DFT results

| crystal | symmetry | method | remark | average DOS within approximately ±0.4 eV of the Fermi level [states/eV per atom] |
|---|---|---|---|---|
| Ag$_{9}$Cu$_{3}$Sn$_{4}$ | Pm | r²SCAN | doubtful | 0.278 |